Simulation summary

At the LC-ωPBE-D3(BJ)/SMD//B3LYP-D4 level, aqueous Sn-O scission with HCl as the etching species (Sn(OH)2F-OSn(OH)3 cluster for SnO2) (3 further explicit waters, etchant at 1 mol/L, its parts already together, a path on which the metal first binds the new group) (remark: this method missed its lab check; the change with temperature is unreliable; the metal has fewer neighbors than in many solids, so may react far more easily than its film; the metal may hold too few waters; ωB97M-V's barriers on metals are below measured ones; forms with a further bridge, which can be much lower, were left out) shows a log10 of the per-bond transition state theory rate in s⁻¹ at 80 °C with 1 M preformed etchant complex of 5.3.
According to ωB97M-V/C-PCM//B3LYP-D4, low-k OSG Si-C hydrolysis (aqueous, ethylenediamine-assisted, cluster model Si(OSiH3)2(OH)-CH3) (3 further explicit waters, etchant at 1 mol/L, associative path) (remark: this method missed its lab check; the change with temperature is unreliable) has a log10 of the reaction rate per bond in 1/s from the Eyring equation at 80 °C with 1 M etchant of -11.4.
At the DLPNO-CCSD(T)/CBS//B3LYP-D4 plus ωB97M-V/SMD solvation level, the breaking of the Si-N bond in a cluster model of SiBN, SiF3-NHBH2, on reaction with F⁻ in the aqueous phase (3 further explicit waters, etchant at 1 mol/L, associative path) (remark: this method missed its lab check; the change with temperature is unreliable; ωB97M-V's Si-N barriers are far below those from measured etch rates) shows a log10 of the reaction rate per bond in 1/s from the Eyring equation at 80 °C with 1 M etchant of -0.7.
At the r2SCAN-D4/SMD//B3LYP-D4 level, the aqueous cleavage of the Si-O bond of Si(OH)F2-OSiH3 (a cluster model of SiO2) by H3PO4 (2 further explicit waters, etchant at 1 mol/L, associative path) (remark: this method missed its lab check; the change with temperature is unreliable) shows a log10 of the reaction rate per bond in 1/s from the Eyring equation at 80 °C with 1 M etchant of 5.1 and a log10 of the reaction rate per bond in 1/s from the Eyring equation at 160 °C with 1 M etchant of 4.9.
At the LC-ωPBE-D3(BJ)/SMD//B3LYP-D4 level, the aqueous reaction Si(NH2)2(OH)-NH2 + H3PO4 + H3O⁺ (Si–N cleavage, silicon nitride cluster model) (3 further explicit waters, etchant at 1 mol/L, its parts already together, associative path) (remark: this method missed its lab check; the change with temperature is unreliable; ωB97M-V's Si-N barriers are far below those from measured etch rates) shows a log10 of the per-bond transition state theory rate in s⁻¹ at 80 °C with 1 M preformed etchant complex of 6.0 and a log10 of the per-bond transition state theory rate in s⁻¹ at 160 °C with 1 M preformed etchant complex of 7.5.
According to ωB97M-V/C-PCM//B3LYP-D4, the aqueous cleavage of the Al-N bond of Al(OH)2(H2O)-NHAl(OH)2(H2O) (a cluster model of AlN) by water (3 further explicit waters, in pure water, hydrolysis) (remark: this method missed its lab check; the change with temperature is unreliable; the metal has fewer neighbors than in many solids, so may react far more easily than its film; the metal may hold too few waters; ωB97M-V's barriers on metals are below measured ones; forms with a further bridge, which can be much lower, were left out) has a log₁₀(k_TST/s⁻¹) per bond (pure H₂O, 80 °C) of 5.4 and a log₁₀(k_TST/s⁻¹) per bond (pure H₂O, 160 °C) of 6.2.
According to LC-ωPBE-D3(BJ)/SMD//B3LYP-D4, the hydrolysis of the Si-Si bond in Si(SiH3)F2-SiH3 (a cluster model of silicon) in aqueous solution (2 further explicit waters, in pure water, associative path) (remark: this method missed its lab check; the change with temperature is unreliable) has a log₁₀(k_TST/s⁻¹) per bond (pure H₂O, 80 °C) of -4.7 and a log₁₀(k_TST/s⁻¹) per bond (pure H₂O, 160 °C) of -3.1.
According to r2SCAN-D4/SMD//B3LYP-D4, In-N bond breaking by H2O in the water-solvated In(OH)2(H2O)-NHIn(OH)2(H2O) cluster model of InN (3 further explicit waters, in pure water, hydrolysis) (remark: this method missed its lab check; the change with temperature is unreliable; the metal has fewer neighbors than in many solids, so may react far more easily than its film; the metal may hold too few waters; ωB97M-V's barriers on metals are below measured ones; forms with a further bridge, which can be much lower, were left out) has a log₁₀(k_TST/s⁻¹) per bond (pure H₂O, 80 °C) of 5.2 and a log₁₀(k_TST/s⁻¹) per bond (pure H₂O, 160 °C) of 6.4.
According to ωB97M-V/C-PCM//B3LYP-D4, W–O bond cleavage in WO2(OH)-OWO2OH (a cluster model of WO3) by HF2⁻ in aqueous solution (2 further explicit waters, etchant at 1 mol/L, a path on which the metal first binds the new group) (remark: this method missed its lab check; the change with temperature is unreliable; rough, as its top isn't a saddle; the metal has fewer neighbors than in many solids, so may react far more easily than its film; the metal may hold too few waters; ωB97M-V's barriers on metals are below measured ones; forms with a further bridge, which can be much lower, were left out) has a log10 of the reaction rate per bond in 1/s from the Eyring equation at 80 °C with 1 M etchant of 7.0.
At the PBE0-D3(BJ)/SMD//B3LYP-D4 level, the aqueous cleavage of the Si-H bond of SiH3-H by water (helped by H3PO4) (3 further explicit waters, etchant at 1 mol/L, direct path with no adduct) (remark: this method missed its lab check; the change with temperature is unreliable) shows a log10 of the reaction rate per bond in 1/s from the Eyring equation at 80 °C with 1 M etchant of -5.7 and a log10 of the reaction rate per bond in 1/s from the Eyring equation at 160 °C with 1 M etchant of -3.7.
According to PBE0-D3(BJ)/SMD//B3LYP-D4, the aqueous cleavage of the Ga-O bond of Ga(OH)2(H2O)-OGa(OH)2(H2O) (a cluster model of Ga2O3) by NH2OH (by its O) (3 further explicit waters, etchant at 1 mol/L, a path on which the metal first binds the new group) (remark: this method missed its lab check; the change with temperature is unreliable; the metal has fewer neighbors than in many solids, so may react far more easily than its film; the metal may hold too few waters; ωB97M-V's barriers on metals are below measured ones; forms with a further bridge, which can be much lower, were left out) has a log10 of the reaction rate per bond in 1/s from the Eyring equation at 80 °C with 1 M etchant of 8.4.
At the PBE0-D3(BJ)/SMD//B3LYP-D4 level, the aqueous cleavage of the Ge-O bond of Ge(OGeH3)2(OH)-OGeH3 (a cluster model of GeO2) by HF (3 further explicit waters, etchant at 1 mol/L, associative path) (remark: this method missed its lab check; the change with temperature is unreliable) shows a log10 of the reaction rate per bond in 1/s from the Eyring equation at 80 °C with 1 M etchant of 4.3.
According to PBE0-D3(BJ)/SMD//B3LYP-D4, the wet-etch reaction in which aqueous F⁻ breaks the Si-H bond of a Si(SiH3)(SnH3)(OH)-H cluster modeling SiGeSn (3 further explicit waters, etchant at 1 mol/L, associative path) (remark: this method missed its lab check; the change with temperature is unreliable) has a log10 of the reaction rate per bond in 1/s from the Eyring equation at 80 °C with 1 M etchant of -0.5.
According to DLPNO-CCSD(T)/CBS//B3LYP-D4 plus ωB97M-V/SMD solvation, the rupture of the Al–O linkage of Al(OH)2(H2O)–OSi(OH)3 (a molecular model of aluminum silicate) on reaction with HF in water (3 further explicit waters, etchant at 1 mol/L, a path on which the metal first binds the new group) (remark: this method missed its lab check; the metal has fewer neighbors than in many solids, so may react far more easily than its film; the metal may hold too few waters; ωB97M-V's barriers on metals are below measured ones; forms with a further bridge, which can be much lower, were left out) has a log10 of the reaction rate per bond in 1/s from the Eyring equation at 25 °C with 1 M etchant of 4.2.
At the ωB97M-V/C-PCM//B3LYP-D4 level, the reaction of H3O⁺(aq) with the WO3 model cluster WO2(OH)-OWO2OH that hydrolyzes the W–O bond (1 further explicit water, etchant at 1 mol/L, hydrolysis) (remark: this method missed its lab check; the change with temperature is unreliable; rough, as its top isn't a saddle; the metal has fewer neighbors than in many solids, so may react far more easily than its film; the metal may hold too few waters; with so few waters the barrier may be far off; ωB97M-V's barriers on metals are below measured ones; forms with a further bridge, which can be much lower, were left out) shows a log10 of the reaction rate per bond in 1/s from the Eyring equation at 80 °C with 1 M etchant of 2.3 and a log10 of the reaction rate per bond in 1/s from the Eyring equation at 160 °C with 1 M etchant of 3.5.
At the PBE0-D3(BJ)/SMD//B3LYP-D4 level, aqueous H2O2 oxidation of Si–H in Si(OSiH3)2(SiH3)-H with HF present, a native-oxide-on-silicon cluster model (3 further explicit waters, etchant at 1 mol/L, its parts already together, multistep oxidation) (remark: this method missed its lab check; the change with temperature is unreliable) shows a log10 of the per-bond transition state theory rate in s⁻¹ at 80 °C with 1 M preformed etchant complex of -5.3.